Calculated properties

Crystal & Symmetry & Case & Theory & Remark & Result \\
\hline
Ba2CdSe3 & #62 & gallium-on-cadmium substitution, 1 in 8 & hybrid DFT (HSE06) & doubtful: it includes the strain energy of another functional's geometry & substitutional energy 1.01 eV \\
NaSr3Sb2H & #71 & (1 0 0)-oriented surface, 4.7 Å film & HISS & - & theoretical VBM–CBM gap 1.44 eV \\